Computed values

| formula | case | method | remark | result |
|---|---|---|---|---|
| a-In-Zn-O (cation ratio In:Zn = 1:5) | O atom (bonded to 4 Zn at 1.92 to 2.12 Å), defect-free, quenched sample 6 | r²SCAN with semicore states | such values missed their lab check; a learned potential made the glass; the sign means little, as η is near 1 | ¹⁷O quadrupole coupling C_Q (eQV_zz/h) -2.06 MHz |
| a-In-Ga-O (cation ratio In:Ga = 2:1) | O atom (bonded to 1 In and 2 Ga; 3.09 Å from the defect) at interstitial H (charge -1; as H on metal; nearest metals Ga at 1.6 Å, In at 2.5 Å, In at 2.8 Å, In at 3.0 Å and Ga at 3.2 Å) | HSE06 on r²SCAN geometries | such values missed their lab check; a learned potential made the glass; usually not the lowest form at this charge | ¹⁷O quadrupole coupling C_Q (eQV_zz/h) 4.69 MHz |
| non-crystalline In–Ga–Zn oxide with [In]:[Ga]:[Zn] = 2:3:1 | O atom (bonded to 1 In and 2 Ga; 3.93 Å from the defect) at an O vacancy (charge +2; the missing O was bonded to 3 In; nearest metals In at 2.2 Å, In at 2.4 Å, In at 2.7 Å, Ga at 2.8 Å and Zn at 3.3 Å) | r2SCAN | such values missed their lab check; a learned potential made the glass; the sign means little, as η is near 1 | ¹⁷O quadrupole coupling C_Q (eQV_zz/h) -5.70 MHz; quadrupolar asymmetry 0.98 |
| non-crystalline In–Ga–Zn oxide with [In]:[Ga]:[Zn] = 2:1:2 | O atom (bonded to 1 In, 1 Ga and 2 Zn at 1.91 to 2.19 Å), defect-free, quenched sample 6 | r²SCAN with semicore states | such values missed their lab check; a learned potential made the glass | ¹⁷O quadrupole coupling C_Q (eQV_zz/h) 2.01 MHz |
| amorphous InGaZnO₄ quenched at 3 K/ps | O atom (bonded to 2 In, 1 Ga and 1 Zn; 2.70 Å from the defect) at an O vacancy with one H 2.4 Å away (charge -1; as H on metal; the missing O was bonded to 2 Ga and 1 Zn; the metals nearest to the vacant site are Zn at 1.4 Å, Ga at 1.4 Å, Ga at 2.0 Å, Zn at 3.4 Å and Zn at 3.7 Å) | LAK on r²SCAN geometries | such values missed their lab check; a learned potential made the glass; it may ionize in a larger cell; metals trap two of the electrons, and in HSE06 such forms are almost never as stable as charge +1 | ¹⁷O quadrupole coupling C_Q (eQV_zz/h) 2.39 MHz |
| a-Ga-Zn-O (cation ratio Ga:Zn = 2:1) | O atom (bonded to 2 Ga and 1 Zn; 3.47 Å from the defect) at interstitial H (charge -1; as a hydroxyl; nearest metals Ga at 2.4 Å, Ga at 2.4 Å, Ga at 2.6 Å, Ga at 2.9 Å and Ga at 3.0 Å) | LAK on r²SCAN geometries | such values missed their lab check; a learned potential made the glass; metals trap two of the electrons; includes a lasting rearrangement of the glass | ¹⁷O quadrupole coupling C_Q (eQV_zz/h) 4.88 MHz |
| amorphous In-Ga oxide (In:Ga = 3:1) | O atom (bonded to 2 In and 1 Ga; 3.39 Å from the defect) at interstitial H (charge -1; as H on metal; nearest metals Ga at 1.6 Å, Ga at 2.9 Å, In at 2.9 Å, In at 3.0 Å and Ga at 3.2 Å) | r2SCAN | such values missed their lab check; a learned potential made the glass; usually not the lowest form at this charge | ¹⁷O quadrupole coupling C_Q (eQV_zz/h) 4.17 MHz; quadrupolar asymmetry 0.68 |
| a-In-Ga-O (cation ratio In:Ga = 1:2) | O atom (bonded to 1 In and 2 Ga; 3.29 Å from the defect) at an O vacancy (charge +2; the missing O was bonded to 3 Ga; nearest metals Ga at 2.1 Å, Ga at 2.4 Å, Ga at 2.5 Å, In at 3.2 Å and Ga at 3.3 Å) | r2SCAN | such values missed their lab check; a learned potential made the glass | ¹⁷O quadrupole coupling C_Q (eQV_zz/h) 5.31 MHz; quadrupolar asymmetry 0.51 |
| non-crystalline In–Ga–Zn oxide with [In]:[Ga]:[Zn] = 1:4:1 | O atom (bonded to 3 Ga at 1.85 to 1.96 Å), defect-free, quenched sample 4 | r²SCAN with semicore states | such values missed their lab check; a learned potential made the glass | ¹⁷O quadrupole coupling C_Q (eQV_zz/h) 5.32 MHz |
| non-crystalline In–Ga–Zn oxide with [In]:[Ga]:[Zn] = 1:3:6 | O atom (bonded to 1 In, 1 Ga and 1 Zn at 1.82 to 2.21 Å), defect-free, quenched sample 6 | LAK on r²SCAN geometries | such values missed their lab check; a learned potential made the glass | ¹⁷O quadrupole coupling C_Q (eQV_zz/h) 3.40 MHz |
| non-crystalline In–Ga–Zn oxide with [In]:[Ga]:[Zn] = 5:1:6 | O atom (bonded to 1 In, 1 Ga and 2 Zn; 3.66 Å from the defect) at interstitial H (charge -1; as H on metal; nearest metals Zn at 1.7 Å, In at 1.9 Å, Zn at 2.2 Å, Zn at 3.3 Å and Zn at 3.3 Å) | r2SCAN | such values missed their lab check; a learned potential made the glass; usually not the lowest form at this charge | ¹⁷O quadrupole coupling C_Q (eQV_zz/h) -3.45 MHz; quadrupolar asymmetry 0.52 |
| non-crystalline In–Ga–Zn oxide with [In]:[Ga]:[Zn] = 3:1:2 | O atom (bonded to 3 In and 1 Zn; to 2 In and 1 Zn without the defect; 2.72 Å from the defect) at an O vacancy holding two H (charge +2; as one H on metal and a hydroxyl; the missing O was bonded to 4 In; nearest metals In at 2.1 Å, In at 2.3 Å, In at 2.3 Å, In at 2.6 Å and Ga at 3.5 Å) | HSE06 on r²SCAN geometries | such values missed their lab check; a learned potential made the glass | ¹⁷O quadrupole coupling C_Q (eQV_zz/h) -2.26 MHz |
| a-In-Zn-O (cation ratio In:Zn = 1:1) | O atom (bonded to 4 In; 3.13 Å from the defect) at an O vacancy with one H 2.2 Å away (charge -1; as H on metal; the missing O was bonded to 2 In and 1 Zn; the metals nearest to the vacant site are Zn at 1.7 Å, In at 1.7 Å, In at 1.9 Å, Zn at 3.1 Å and Zn at 3.5 Å) | HSE06 on r²SCAN geometries | such values missed their lab check; a learned potential made the glass; it may ionize in a larger cell; metals trap two of the electrons, and in HSE06 such forms are almost never as stable as charge +1 | ¹⁷O quadrupole coupling C_Q (eQV_zz/h) -0.68 MHz |
| amorphous In-Zn oxide (In:Zn = 1:2) | O atom (bonded to 1 In and 3 Zn; 3.31 Å from the defect) at interstitial H (charge -1; as a hydroxyl; nearest metals Zn at 2.3 Å, Zn at 2.5 Å, In at 2.6 Å, In at 2.6 Å and In at 2.8 Å) | HSE06 on r²SCAN geometries | such values missed their lab check; a learned potential made the glass; it may ionize in a larger cell; metals trap two of the electrons, and in HSE06 such forms are almost never as stable as charge +1; includes a lasting rearrangement of the glass | ¹⁷O quadrupole coupling C_Q (eQV_zz/h) 1.67 MHz |
| non-crystalline In–Ga–Zn oxide with [In]:[Ga]:[Zn] = 10:1:1 | O atom (bonded to 2 In and 1 Ga at 1.87 to 2.02 Å), defect-free, quenched sample 5 | LAK on r²SCAN geometries | such values missed their lab check; a learned potential made the glass | ¹⁷O quadrupole coupling C_Q (eQV_zz/h) 4.67 MHz |
| non-crystalline In–Ga–Zn oxide with [In]:[Ga]:[Zn] = 3:1:1 | O atom (bonded to 3 In and 1 Zn; 3.37 Å from the defect) at interstitial H (charge +1; as a hydroxyl; nearest metals In at 2.5 Å, Ga at 2.6 Å, In at 2.7 Å, In at 2.7 Å and In at 2.7 Å) | HSE06 on r²SCAN geometries | such values missed their lab check; a learned potential made the glass | ¹⁷O quadrupole coupling C_Q (eQV_zz/h) -1.31 MHz |
| a-In-Zn-O (cation ratio In:Zn = 2:1) | O atom (bonded to 3 In; 3.09 Å from the defect) at an O vacancy holding one H (charge -1; as H on metal; the missing O was bonded to 3 In; nearest metals In at 1.8 Å, In at 2.0 Å, In at 3.0 Å, In at 3.5 Å and Zn at 3.5 Å) | r2SCAN | such values missed their lab check; a learned potential made the glass; it may ionize in a larger cell; metals trap two of the electrons, and in HSE06 such forms are almost never as stable as charge +1; includes a lasting rearrangement of the glass | ¹⁷O quadrupole coupling C_Q (eQV_zz/h) 5.54 MHz; quadrupolar asymmetry 0.17 |
| amorphous In-Zn oxide (In:Zn = 5:1) | O atom (bonded to 4 In; 2.52 Å from the defect) at an O vacancy holding one H (charge +1; as H on metal; the missing O was bonded to 3 In; nearest metals In at 1.9 Å, In at 2.0 Å, In at 2.1 Å, Zn at 3.5 Å and In at 3.5 Å) | HSE06 on r²SCAN geometries | such values missed their lab check; a learned potential made the glass; the sign means little, as η is near 1 | ¹⁷O quadrupole coupling C_Q (eQV_zz/h) -2.52 MHz |
| non-crystalline In–Ga–Zn oxide with [In]:[Ga]:[Zn] = 5:1:3 | O atom (bonded to 3 In; to 4 In without the defect; 1.81 Å from the defect) at an O vacancy (charge +2; the missing O was bonded to 2 In and 1 Ga; nearest metals In at 1.4 Å, In at 2.5 Å, Zn at 2.9 Å, Ga at 3.0 Å and Zn at 3.3 Å) | HSE06 on r²SCAN geometries | such values missed their lab check; a learned potential made the glass; includes a lasting rearrangement of the glass | ¹⁷O quadrupole coupling C_Q (eQV_zz/h) 5.62 MHz |
| amorphous Ga-Zn oxide (Ga:Zn = 1:1) | O atom (bonded to 1 Ga and 3 Zn; 2.69 Å from the defect) at interstitial H (charge +1; as a hydroxyl; nearest metals Ga at 2.4 Å, Ga at 2.4 Å, Zn at 2.5 Å, Zn at 2.6 Å and Zn at 2.9 Å) | r2SCAN | such values missed their lab check; a learned potential made the glass | ¹⁷O quadrupole coupling C_Q (eQV_zz/h) 3.46 MHz; quadrupolar asymmetry 0.23 |
| amorphous In-Ga-Zn oxide (In:Ga:Zn = 1:3:2) | O atom (of a hydroxyl; neighbours Zn at 2.00 Å (which has 4 O), Ga at 2.14 Å (5 O), In at 2.46 Å (6 O); H at 0.970 Å; 0.97 Å from the defect) at interstitial H (charge -1; as a hydroxyl; nearest metals Zn at 2.7 Å, Ga at 2.7 Å, Ga at 2.9 Å, In at 2.9 Å and Ga at 3.2 Å) | LAK on r²SCAN geometries | such values missed their lab check; a learned potential made the glass; metals trap two of the electrons, and in HSE06 such forms are almost never as stable as charge +1 | ¹⁷O quadrupole coupling C_Q (eQV_zz/h) -6.67 MHz; quadrupolar asymmetry 0.30 |
| amorphous In-Ga-Zn oxide (In:Ga:Zn = 4:1:1) | O atom (bonded to 3 In and 1 Zn at 2.04 to 2.27 Å), defect-free, quenched sample 7 | LAK on r²SCAN geometries | such values missed their lab check; a learned potential made the glass | ¹⁷O quadrupole coupling C_Q (eQV_zz/h) 1.83 MHz |
| a-In-Ga-O (cation ratio In:Ga = 1:5) | O atom (bonded to 3 Ga; 2.50 Å from the defect) at interstitial H (charge -1; as H on metal; nearest metals Ga at 1.6 Å, Ga at 2.3 Å, Ga at 2.4 Å, Ga at 2.9 Å and In at 3.2 Å) | r2SCAN | such values missed their lab check; a learned potential made the glass; usually not the lowest form at this charge | ¹⁷O quadrupole coupling C_Q (eQV_zz/h) 6.26 MHz; quadrupolar asymmetry 0.57 |
| a-Ga-Zn-O (cation ratio Ga:Zn = 5:1) | O atom (bonded to 3 Ga; 3.60 Å from the defect) at interstitial H (charge -1; as a hydroxyl; nearest metals Ga at 2.3 Å, Ga at 2.4 Å, Ga at 2.6 Å, Ga at 2.7 Å and Zn at 3.1 Å) | r2SCAN | such values missed their lab check; a learned potential made the glass; metals trap two of the electrons | ¹⁷O quadrupole coupling C_Q (eQV_zz/h) 6.25 MHz; quadrupolar asymmetry 0.79 |